{"compound": "ordered Zr0.5Ti0.5N(11-20) surface", "space_group": "P-6m2", "system": "7.6 Å film", "method": "LDA", "density of states within about 0.2 eV of the Fermi level [states/eV per atom]": 0.520}
{"compound": "lanthanum palladium germanide (LaPd2Ge2)", "space_group": "I4/mmm", "method": "GGA-PBE", "density of states within about 0.2 eV of the Fermi level [states/eV per atom]": 0.523}
{"compound": "TiTaRu2 intermetallic", "space_group": "P4/mmm", "system": "(110) surface, 4.3 Å film", "method": "r²SCAN", "density of states within about 0.2 eV of the Fermi level [states/eV per atom]": 0.762}
{"compound": "TaO2", "space_group": "I41/amd", "system": "(110) surface, 7.1 Å film", "method": "r²SCAN", "density of states within about 0.2 eV of the Fermi level [states/eV per atom]": 0.098}